DFT results

DFT-r2SCAN run on monoclinic AlIn2La8 (space group C2/m) finished: mean Bader charge (La) = 0.69 e, mean Bader charge (In) = -1.84 e, mean Bader charge (Al) = -1.81 e
DFT-r2SCAN run on orthorhombic FeMoB (space group Pnma) finished: calculated band gap = 0.00 eV
r²SCAN+rVV10 run on monoclinic C10H22N4S2 (space group P21/c) finished: formation energy = -0.13 eV per atom
DFT-r2SCAN run on hexagonal Ti4SiAsN2 (space group P-6m2) finished: electrons per atom (filled shells, As 4p) = 3.6, band centre from the Fermi level (filled shells, As 4p) = -3.90 eV, electrons per atom (filled shells, N 2p) = 4.1, band centre from the Fermi level (filled shells, N 2p) = -5.59 eV
DFT-r2SCAN run on orthorhombic SnGa (space group Cmcm), Mössbauer signal from 119Sn nuclei finished: isomer shift against CaSnO3 or SnO2 (Sn) = 2.51 mm/s, quadrupole splitting (Sn) = -0.76 mm/s, field gradient Vzz (Sn) = 8.94 ×10²¹ V/m², field gradient's asymmetry (Sn) = 0.44
r²SCAN+rVV10 run on Ba2YIn2Bi4 (space group C2/m) finished: mean Bader basin volume (Ba) = 30.2 Å³, mean Bader basin volume (Y) = 18.0 Å³, mean Bader basin volume (In) = 27.6 Å³, mean Bader basin volume (Bi) = 44.8 Å³
DFT-r2SCAN run on Li2PO2N (space group Cmc21) finished: electrons per atom (filled shells, P 3p) = 1.2, band centre from the valence band top (filled shells, P 3p) = -5.65 eV, electrons per atom (filled shells, O 2p) = 5.2, band centre from the valence band top (filled shells, O 2p) = -3.10 eV, electrons per atom (filled shells, N 2p) = 4.6, band centre from the valence band top (filled shells, N 2p) = -2.62 eV
DFT-r2SCAN run on monoclinic TlBiC2O6 (space group C2/c) finished: energy above hull = 5 meV/atom, cohesive energy = 5.03 eV/atom, density = 6.08 g/cm³, formation energy with spin-orbit coupling = -1.289 eV/atom
DFT-r2SCAN run on monoclinic AuPd3Ta (space group C2/m) finished: interband ε2 (3 eV) = 21, interband ε2 (5 eV) = 8.8
DFT-r2SCAN run on monoclinic CuRhCa2 (space group P21/m) finished: absorption of a small sphere in water (400 to 700 nm) = 21 μm²/μm³, absorption of a small sphere in water (700 to 1350 nm) = 6.7 μm²/μm³
DFT-r2SCAN run on orthorhombic In4AuCa (space group Pmma) finished: mean Bader basin volume (Ca) = 15.6 Å³, mean Bader basin volume (Au) = 28.1 Å³, mean Bader basin volume (In) = 26.8 Å³
DFT-HSE06 run on Cs3GaAs2 (space group P21/c) finished: calculated least direct gap = 1.53 eV, calculated band gap with spin-orbit coupling = 1.49 eV